Computed values

outward diffusion of C at the Si-terminated tetragonal WSi2(112) surface, 1.2 C atoms/nm², from its most stable site up to 2.15 Å deep to that on the surface / rev-vdW-DF2 (remark: not checked against measurements; a lower route may have been missed) / E$_{a}$ (overall, without ZPE) 0.42 eV / zero-point energy correction to the barrier -0.04 eV / pre-exp. factor (300 °C) 1e+13 s⁻¹